Crystal	Space group	Functional	Real part of the dielectric constant at a wavelength of 633 nm	Absorptive part ε2 of the complex permittivity for 633 nm light
Sc3SnCN	P-3m1, no. 164	r²SCAN	0.91	14